Computed values

We ran r²SCAN on L10 CuNi [P4/mmm, tetragonal] and found that its phonon free energy Fph(50 K) is 36 meV atom⁻¹, its phonon free energy Fph(100 K) is 33 meV atom⁻¹, its phonon free energy Fph(200 K) is 19 meV atom⁻¹, its phonon free energy Fph(298 K) is -6 meV atom⁻¹, its phonon free energy Fph(600 K) is -126 meV atom⁻¹ and its phonon free energy Fph(1000 K) is -343 meV atom⁻¹.
We ran r2SCAN+rVV10 on RhLiRb₂Br₆ [P3̄m1, trigonal] and found that its phonon free energy Fph(50 K) is 21 meV atom⁻¹, its phonon free energy Fph(100 K) is 13 meV atom⁻¹, its phonon free energy Fph(200 K) is -16 meV atom⁻¹, its phonon free energy Fph(298 K) is -56 meV atom⁻¹, its phonon free energy Fph(600 K) is -224 meV atom⁻¹ and its phonon free energy Fph(1000 K) is -507 meV atom⁻¹.